First-principles data

formula	space group	theory	average volume per atom [A^3/atom]
Pb2TeSe	Pmmm	r2SCAN+rVV10	31.6
monoclinic Ca3P3STe2Y3	Cm, No. 8	LDA	24.4